Simulation summary

Task: estimate the ωB97M-V/SMD//B3LYP-D4 with no outer waters result for H₂S(aq) (singlet; ligand, in any protonation state: sulfide).
Answer: IAO-derived charge q on the most negatively charged ligating atom -0.24 e and IAO partial charge of the most positively charged hydrogen atom 0.122 e